DFT results

- tetragonal SbPSe (space group P4/nmm, no. 129): rev-vdW-DF2 (remark: doubtful: it includes the strain energy of another functional's geometry) E_form 0.13 eV atom⁻¹
- orthorhombic Co₆Pd₂FeNi (space group Amm2, no. 38): PBEsol E_form 0.06 eV atom⁻¹
- tetragonal PbZrN₂ (space group I4̄2d, no. 122): LDA (remark: doubtful: it includes the strain energy of another functional's geometry) E_form -0.70 eV atom⁻¹
- tetragonal GaAsS₄ (space group I4̄, no. 82): PBEsol E_form -0.27 eV atom⁻¹
- InB2N3 (space group P63/m): rVV10 E_form -0.55 eV atom⁻¹
- cubic Ir₇In (space group Fm3̄m, no. 225): PBEsol E_form 0.04 eV atom⁻¹
- trigonal BaCuTeO₆ (space group P312, no. 149): revTPSS (remark: doubtful: it includes the strain energy of another functional's geometry) E_form -1.26 eV atom⁻¹
- Zn8Sn (space group I4/mmm): PET-OMat-S (machine-learned potential) E_form 0.06 eV atom⁻¹
- Na2SnS2Te (space group Imm2): PBEsol+D3(BJ)-ATM E_form -0.73 eV atom⁻¹
- cubic WGaCl₆ (space group F4̄3m, no. 216): WC E_form -0.95 eV atom⁻¹
- MgCu2SiSSe3 (space group P1), P1 order with 50% unlike pairs: SevenNet-l3i5 (machine-learned potential) E_form -0.57 eV atom⁻¹
- hexagonal Ti₂AlN (space group P6₃/mmc, no. 194): r2SCAN E_form -1.30 eV atom⁻¹
- trigonal BiSF (space group P3m1, no. 156): PBEsol+D3(BJ) E_form -1.33 eV atom⁻¹
- TaPtSe4 (space group P2/m): r²SCAN+D3(BJ) E_form -0.56 eV atom⁻¹
- tetragonal SrMgPF (space group P4/nmm, no. 129): r²SCAN+rVV10 E_form -2.32 eV atom⁻¹
- rhombohedral ordered Sr₀.₅Ca₀.₅S₀.₅Se₀.₅ (space group R3m, no. 160): SCAN+rVV10 E_form -2.40 eV atom⁻¹
- TiRuAl (space group Amm2): PBEsol E_form -0.40 eV atom⁻¹
- CsYbBr3 (space group Pm-3m): MACE-MPA-0 (machine-learned potential) E_form -2.19 eV atom⁻¹
- tetragonal Sn₄ZnTe₅ (space group I4, no. 79): PBEsol E_form -0.24 eV atom⁻¹
- monoclinic Ba₃Zn₆Al₃SiGe₂ (space group C2, no. 5): PET-OMat-S (machine-learned potential) E_form -0.32 eV atom⁻¹
- CoRh3Sb4S4 (space group R3): PBEsol E_form -0.60 eV atom⁻¹
- Re8Ge (space group I4/mmm): r²SCAN+rVV10 E_form 0.12 eV atom⁻¹
- orthorhombic MgAlNO (space group Pmc2₁, no. 26): LDA (remark: doubtful: it includes the strain energy of another functional's geometry) E_form -2.36 eV atom⁻¹
- Zn2STe (space group R3m): r2SCAN E_form -0.69 eV atom⁻¹
- tetragonal ordered Mg₀.₂₅Cd₀.₂₅Hg₀.₅Se (space group I4̄2m, no. 121): HSE06 E_form -0.69 eV atom⁻¹
- tetragonal Ti₈MgPdZn₂ (space group I4/mmm, no. 139): HSE06 (remark: doubtful: it includes the strain energy of another functional's geometry) E_form -0.20 eV atom⁻¹
- triclinic SnSc₂Se₂Te₂ (space group P1, no. 1): SevenNet-0+D3(BJ) (machine-learned potential) E_form -1.07 eV atom⁻¹
- triclinic C₁₀H₆I₂N₂O₄ (space group P1̄, no. 2): r²SCAN+D3(BJ) E_form -0.26 eV atom⁻¹
- PtNi8CuSn2 (space group P3m1): PBEsol E_form -0.06 eV atom⁻¹
- monoclinic La₃Zn₂In₄ (space group C2/m, no. 12): PBEsol E_form -0.50 eV atom⁻¹
- monoclinic MgCuAlTe₃ (space group Cm, no. 8): r2SCAN E_form -0.61 eV atom⁻¹
- monoclinic Ta₂ZnBr₆ (space group C2/m, no. 12): vdW-DF-cx (remark: doubtful: it includes the strain energy of another functional's geometry) E_form -1.00 eV atom⁻¹